Computed values

bare (100) face of TiN, surface Ti atom (bonded to 5 N and H; 0.1 Å below the adsorbate-free surface's top heavy atom) beside intact adsorbed Ta(NMe2)5, coverage 0.86 per nm² by RPBE ΔSCF on r²SCAN+rVV10 geometries (remark: its lab check passed, but had no case like this; its calibration, in a metal, may not carry over) → Fermi-referenced Ti 2p3/2 XPS binding energy calibrated to a single measured peak 454.74 eV